{"formula": "hydroxylated monoclinic HfO2(-111), with 2.3 terminal OH and 2.3 bridging OH per nm²", "case": "reaction O-H* + GaMe3 → O-GaMe2* + CH4 (first ligand exchange), 1.31 nm² cell", "xc": "rev-vdW-DF2//r²SCAN+rVV10", "remark": "not checked against measurements; other bonds change too", "final-state energy with the by-product desorbed, referenced to the isolated reactants [eV]": -1.08, "reaction energy from isolated reactants to adsorbed products (before desorption) [eV]": -1.31, "ΔE for desorption of the volatile product [eV]": 0.23}
{"formula": "(101) surface of α-cristobalite SiO2 with 4.9 Q³ silanols/nm²", "case": "band of the bend of OH bonded to Hf and Si (one mode per cell) at the reacting site after the step O-HfCl3* + H2O2 → O-HfCl2(OOH)* + HCl (earlier: HfCl4 binds at O-H and loses Cl as HCl), 1.6 nm² cell", "xc": "r²SCAN+rVV10", "remark": "not checked against measurements; the product may have lower forms", "I_IR per cell (E ⊥ surface) [km/mol]": 110}